DFT results

When the reaction PhCOOH → C7H5O2* + H* (by O-H scission; PhCOOH = benzoic acid) on Mo(110) (clean surface) (supercell area of 1.12 nm²) is calculated with r²SCAN+rVV10, the q_Bader of the reacting Mo atom at the transition state is 0.22 e, the q_Bader of the reacting O atom at the transition state is -1.11 e and the q_Bader of the reacting H atom at the transition state is 0.16 e.